formula, symmetry, system, functional, remark, result
bare amorphous HfO2, -, "reaction Hf(hfac)2* + Hhfac(g) → Hf(hfac)3* + H* (on O) at a top Hf atom (originally bonded to 5 O), 1.19 nm² cell", RPBE//r2SCAN+rVV10, not checked against measurements; a state may be metastable; crowded by its periodic images; one patch of a glass that a learned potential made, reaction energy of the ligand's uptake -0.23 eV
"Ni-doped, O-deficient tetragonal HfO2 (P42/nmc) with Ni on 3.12% of cation sites and compensating vacancies on 1.56% of O sites", -, "zero stress, one Hf31NiO63 special quasirandom structure (SQS)", DFT (LDA), "not checked against measurements; the tetragonal cell is distorted, and is tetragonal only on average", shortest edge of the pseudocubic cell 5.009 Å; middle edge of the pseudocubic cell 5.011 Å; longest edge of the pseudocubic cell 5.095 Å
"hydrogen interstitial defect in a-In-Ga-O, In/Ga = 1/1", -, "Ga-bound H in charge state -1, bond length 1.54 Å, min. H···O separation 2.45 Å", DFT (r2SCAN), a learned potential made the glass; this method's wavenumbers just missed their lab check, highest harmonic wavenumber of H 1998 cm-1; Bader charge of H -0.39 e
bare Cu(111), -, "tetrakis(dimethylamido)hafnium adsorbed on a full inhibitor layer of pyrrole (bound by pyrrole → C4H4N* + ½ H2; 4.0 per nm²), less one molecule per cell,, 1.48 nm² cell, gas at 10 Pa", transition-state theory on r2SCAN+rVV10, "not checked against measurements; the inhibitors move aside, over an unknown barrier; with estimated vibrations", "log10 of the equilibrium fractional coverage by the intact molecule, ignoring reactions (250 °C) -6.5"
elementary step CH3OH* + F* → CH3O* + HF* on Mo(110), -, -, harmonic transition-state theory on r2SCAN+rVV10//rev-vdW-DF2, the same calculation in rev-vdW-DF2 missed its lab check on barriers, "log10 of the backward rate constant in s⁻¹ (300 °C, per site at unit coverages) 9.8"
W (tungsten), #229, substitutional Fe (Fe_{W}), DFT (r2SCAN), the same calculation in PBEsol missed its lab check, relaxation volume -3.0 Å³; slope of the formation energy with tensile biaxial strain in the (110) plane 72 meV/%; slope of the formation energy with tensile strain under uniaxial stress along [100] 28 meV/%
reaction AlH2(Me-amd)* → AlH(Me-amd)* + H* on Ir(111), -, "Me-amd: N,N'-dimethylacetamidinate", rev-vdW-DF2, -, Al-H distance in the transition state (breaking bond) 2.75 Å; magnitude of the transition state's imaginary frequency (rigid slab) 288 cm-1; net Bader charge on the adsorbate in the transition state 1.16 e; zero-point correction to the forward barrier -0.06 eV
interstitial H in amorphous In-Ga-Zn oxide (In:Ga:Zn = 3:2:1), -, "174-atom sample no. 3, Fermi level at the conduction band minimum, against ½H2", DD-PBE0, a learned potential made the glass; not checked against measurements, "formation energy at the most stable site (charge +1) -0.89 eV; formation energy at the most stable site (charge -1, counting only the hydride at -1) 0.65 eV"
vacancy of oxygen at the 180-degree domain wall on (100) in polar orthorhombic (Pca21) ZrO2, -, "with the tetragonal pattern reversed and the polar layers in register, charge +2, defect at (0.25, 0.25, 0.25) of the non-polar parent's cell, 4-fold O site, one defect per 51 Å² of wall", r2SCAN+rVV10, "not checked against measurements; uncorrected for its images' field, which can attract the wall", size of its energy difference between the two domains 0.002 eV
clean RuAl(110), -, "reacted SiH2I2 (split into SiH (on Ru), H (on Ru), I (on Ru) and I (on Al and Ru)), coverage 1.00 × 10¹⁴ cm⁻²", r2SCAN on r2SCAN+rVV10 geometries, other products may be lower, work function with the adsorbate 4.58 eV
decomposition of adsorbed Si(CH3)3 to adsorbed Si(CH3)2 and adsorbed CH3 on the Ni(111) surface, -, -, harmonic transition-state theory on RPBE//rev-vdW-DF2, -, "log10 of the forward rate constant in s⁻¹ (200 °C) 7.0; log10 of the forward rate constant in s⁻¹ (300 °C) 7.9; log10 of the forward rate constant in s⁻¹ (400 °C) 8.5; log10 of the backward rate constant in s⁻¹ (300 °C, per site at unit coverages) 7.5"
amorphous In-Ga-Zn oxide (In:Ga:Zn = 1:2:1), -, "O atom (bonded to 1 In, 2 Ga and 1 Zn; to 2 Ga and 1 Zn without the defect; 2.41 Å from the defect) at interstitial H (charge -1; as H on metal; nearest metals Ga at 1.7 Å, Zn at 1.7 Å, Ga at 2.5 Å, Zn at 2.7 Å and Ga at 3.0 Å)", LAK on r2SCAN geometries, such values missed their lab check; a learned potential made the glass; usually not the lowest form at this charge; includes a lasting rearrangement of the glass, quadrupole coupling C_Q of ¹⁷O 1.82 MHz
complexation reaction [Ni(HO2)2(H2O)4] + HO2⁻ → [Ni(HO2)3(H2O)3]⁻ + H2O in water, -, "ligand, in any protonation state: peroxide", LC-ωPBE-D3(BJ)/SMD//B3LYP-D4 with no outer waters, the same calculation in ωB97M-V/SMD missed its lab check; the method's mean absolute error on like measurements is 8.8 log units, log10 of the binding constant at 25 °C 8.5
"gadolinium-doped AlN, hexagonal BN-like polymorph with planarity enforced, 16.7% cation-site doping", -, "epitaxially strained to the (0001) plane of the wurtzite phase at -3% biaxial strain, single Al40Gd8N48 SQS", DFT-PBEsol, the same calculation in HSE06 missed its lab check; 4f levels left out, computed band gap (counting any defect levels) 1.51 eV
MgZn2-type Ag2K, -, at the r2SCAN equilibrium geometry, DFT (r2SCAN), -, mean Fermi velocity 8.95 ×10⁵ m/s
clean (0001) face of Al2O3 in the alpha phase, -, "O atom (in C2F3O2; bonded to C, and to Al of the surface) of reacted CF3COOH (split into C2F3O2 (on Al) and H (on O)), coverage 0.73 × 10¹⁴ cm⁻²", r2SCAN ΔSCF on r2SCAN+rVV10 geometries, "its lab check passed, but had no case like this; other products may be lower", "core-level O 1s binding energy (from the vacuum level of the adsorbate-free surface, calibrated to one measured line) 537.71 eV; core-level O 1s binding-energy shift (relative to the substrate's own line) 2.38 eV; initial-state part of the O 1s shift (relative to the substrate's own line) 1.66 eV; final-state (screening) part of the O 1s shift (relative to the substrate's own line) 0.72 eV"